Q: What does the RPA on a reaction (on r2SCAN's orbitals) give for GeH$_{2}$K (space group P1)?
A: The energy required to liberate one H$_{2}$ molecule at the RPA level is 0.04 eV per molecule.

Task: estimate the the RPA on a reaction (on r2SCAN's orbitals) result for AlH$_{6}$Li$_{3}$ (space group R$\bar{3}$).
Answer: energy required to liberate one H$_{2}$ molecule at the RPA level 0.41 eV per molecule

Task: estimate the the RPA on a reaction (on r2SCAN's orbitals) result for Ti3H2 (space group Immm).
Answer: energy required to liberate one H$_{2}$ molecule at the RPA level 1.17 eV per molecule

Task: estimate the the RPA on a reaction (on r2SCAN's orbitals) result for AlH$_{6}$Na$_{3}$ (space group P2$_{1}$/c).
Answer: energy required to liberate one H$_{2}$ molecule at the RPA level 0.64 eV per molecule